First-principles data

Ti2GeSi3 (C2221), neutral vacant Ti site (Vac_Ti), Wyckoff position 4a at (0.25, 0, 0), Ti-rich limit; DFT (r2SCAN); defect formation enthalpy ΔH_f 3.79 eV